First-principles data

According to vdW-DF2, the (11-20) facet of Mg4Pt2PdAg (R-3m, #166) (11.2 Å film) (remark: doubtful: it includes the strain energy of another functional's geometry) has a surface energy per unit area of 0.8 J/m².